First-principles data

Calculations on a sheet of 2H-CdI2 (P-3m1) (4 layers) with HSE06@PBE yield an ionization potential of 6.81 eV. With HSE06@PBE, we obtain for a sheet of ZnCl2 (R-3m) (4 layers) an ionization potential of 8.84 eV.